First-principles data

With r2SCAN+rVV10, we obtain for HfCl4 adsorbed on a full inhibitor layer of acetic acid (bound by AcOH + NH2* → C2H3O2* + NH3; 4.3 per nm²), less one molecule per cell, on amorphous Si3N4, surface groups: 4.3 NH2/nm² + 4.3 NH/nm² (1.16 nm² supercell) (remark: not checked against measurements; one patch of a glass that a learned potential made; the slab has a lower form) a molecular ΔE_ads (negative for binding) of -2.12 eV. Calculations on the aqueous oxidation of the Ge-Ge bond of GeH(GeH3)(SiH3)-GeH3 (a cluster model of SiGe) by HO2⁻ (extra explicit H2O: 3, etchant: 1 mol/L, mechanism: one-step oxidation) with ωB97M-V/SMD//B3LYP-D4 (remark: this method missed its lab check; probably too high, as this functional overestimates saddles with a long O-O bond; ωB97M-V's barriers for Ge and SiGe are far above those from measured etch rates) yield a largest free energy barrier at 25 °C measured from the reactants or any preceding minimum of 122.4 kJ/mol, a log10(k_Eyring/s⁻¹) per bond at 25 °C with 1 mol/L etchant of -8.6 and a log_10 of the second-order transition-state theory rate constant per bond in M⁻¹ s⁻¹ (25 °C, dilute limit) of -8.6. With CCSD(T)//PBE0-D3(BJ), we obtain for the gas-phase reaction CH3NC(CH3)NCH2 → CH3CNCH3 + CH2N (remark: not checked against measurements) an enthalpy of reaction at 298 K of 310.6 kJ/mol. With rev-vdW-DF2, we obtain for the reaction Ru(EtCp)* → Ru(cyclo[C(CH2CH2)CHCHCHCH])* + H* on Ru(10-11) (remark: this method puts whole depositions too far uphill) an energy change of the surface reaction, each species adsorbed on its own of -0.24 eV.